Computed values

RuAl (ruthenium monoaluminide) [No. 221], vacancy-assisted Cd migration, replacing ruthenium, with a ruthenium-site vacancy as its partner by r²SCAN -> Bader charge of Cd in the lowest-energy configuration -0.50 e, local magnetic moment on Cd in the most stable configuration 0 Bohr magnetons, relaxation volume in the lowest-energy state 5.5 Å3, minimum Cd-Al distance in the ground state 2.74 Å, minimum Cd-Ru distance in the ground state 2.89 Å
an extra Cd atom in porous organosilicate glass (SiCOH) with two methyl groups to three Si, charge +2, mean over cells' lowest sites by r²SCAN (remark: the glass is a bond-switching model) -> Bader charge of Cd 1.40 e, M<sub>tot</sub> 0.0 Bohr magnetons